We ran r²SCAN on a free-standing 1.91 nm thick (001) film of RhSi (Pnma) (24 atomic layers, both faces Si-terminated and cut 0.93 Å above the next Rh layer, 300 K, current along [010]) (remark: not checked against measurements) and found that its ballistic conductance per width is 9.88 G₀/nm, its ballistic conductance per cross-sectional area is 0.400 ×10¹⁵ S/m², its ratio to the bulk's ballistic conductance per area is 1.06 and its ratio to the bulk's conductivity (at the same constant relaxation time) is 0.993.
When a substrate-free layer, 1.45 nm thick, parallel to the (010) plane of TiSi (titanium monosilicide) (Pnma, No. 62) (8 atomic layers, 300 K, current along [100]) is calculated with PBEsol on rescaled r2SCAN geometries (remark: not checked against measurements), the ballistic conductance per width (Fermi level shifted by -0.2 eV) is 5.80 G₀/nm, the ballistic conductance per width (Fermi level shifted by -0.1 eV) is 4.22 G₀/nm, the ballistic conductance per width (Fermi level shifted by +0.1 eV) is 4.13 G₀/nm and the ballistic conductance per width (Fermi level shifted by +0.2 eV) is 5.04 G₀/nm.
When a free-standing 0.64 nm thick (11-20) film of Al3Ir (P63/mmc) (3 atomic layers, 300 K, current along [1-100]) is calculated with PBEsol on rescaled r2SCAN geometries (remark: not checked against measurements), the ballistic conductance per width (Fermi level shifted by -0.2 eV) is 3.80 G₀/nm, the ballistic conductance per width (Fermi level shifted by -0.1 eV) is 4.47 G₀/nm, the ballistic conductance per width (Fermi level shifted by +0.1 eV) is 4.18 G₀/nm and the ballistic conductance per width (Fermi level shifted by +0.2 eV) is 3.86 G₀/nm.
We ran PBEsol + non-self-consistent spin-orbit coupling on rescaled r2SCAN geometries on a substrate-free layer, 0.33 nm thick, parallel to the (101) plane of Pt2Si (diplatinum silicide) (I4/mmm, No. 139) (3 atomic layers, both faces Pt-terminated and cut 0.82 Å above the next Si layer, 300 K, current along [1-1-1]) (remark: not checked against measurements) and found that its ballistic conductance per width (Fermi level shifted by -0.2 eV) is 4.29 G₀/nm, its ballistic conductance per width (Fermi level shifted by -0.1 eV) is 4.11 G₀/nm, its ballistic conductance per width (Fermi level shifted by +0.1 eV) is 2.66 G₀/nm and its ballistic conductance per width (Fermi level shifted by +0.2 eV) is 1.77 G₀/nm.
When a free-standing 1.24 nm thick (010) film of TiSi2 (Fddd) (with a the shortest axis and c the longest, 18 atomic layers, both faces Si-terminated and cut 0.72 Å above the next Ti layer, with 4.9 F atoms/nm² adsorbed in an ordered layer on the top face, 300 K, current along [10-1]) is calculated with PBEsol on rescaled r2SCAN geometries (remark: not checked against measurements), the ballistic conductance per width is 5.72 G₀/nm, the ballistic conductance per cross-sectional area is 0.360 ×10¹⁵ S/m², the ratio to the bulk's ballistic conductance per area is 0.615, the ratio to the bulk's conductivity (at the same constant relaxation time) is 0.368 and the ratio to the clean film's ballistic conductance (along the same crystal direction) is 0.781.
We ran PBEsol on rescaled r2SCAN geometries on a substrate-free layer, 0.68 nm thick, parallel to the (11-20) plane of Ru (elemental ruthenium) (P63/mmc, No. 194) (5 atomic layers, with 5 Cl atoms/nm² adsorbed in an ordered layer on the top face, 300 K, current along [0001]) (remark: not checked against measurements; functionals differ widely on its moments) and found that its ballistic conductance per width is 8.91 G₀/nm, its ballistic conductance per cross-sectional area is 1.03 ×10¹⁵ S/m², its ratio to the bulk's ballistic conductance per area is 0.606, its ratio to the bulk's conductivity (at the same constant relaxation time) is 0.211 and its ratio to the clean film's ballistic conductance (along the same crystal direction) is 0.718.
When a substrate-free layer, 1.13 nm thick, parallel to the (111) plane of Pt (platinum) (Fm-3m, No. 225) (5 atomic layers, with 7.5 N atoms/nm² adsorbed in an ordered layer on the top face, 300 K, current along [10-1]) is calculated with GGA-PBEsol (remark: not checked against measurements; the adsorbed layer is unstable against desorbing as molecules), the ballistic conductance per width (Fermi level shifted by -0.2 eV) is 19.4 G₀/nm, the ballistic conductance per width (Fermi level shifted by -0.1 eV) is 20.2 G₀/nm, the ballistic conductance per width (Fermi level shifted by +0.1 eV) is 16.0 G₀/nm and the ballistic conductance per width (Fermi level shifted by +0.2 eV) is 13.5 G₀/nm.
When a substrate-free layer, 0.44 nm thick, parallel to the (10-10) plane of Pd2Al3 (P-3m1, No. 164) (4 atomic layers, both faces Al-terminated, 300 K, current along [1-210]) is calculated with PBEsol on rescaled r2SCAN geometries (remark: not checked against measurements; very sensitive to the Fermi level), the ballistic conductance per width is 2.78 G₀/nm, the ballistic conductance per cross-sectional area is 0.492 ×10¹⁵ S/m², the ratio to the bulk's ballistic conductance per area is 0.883 and the ratio to the bulk's conductivity (at the same constant relaxation time) is 0.566.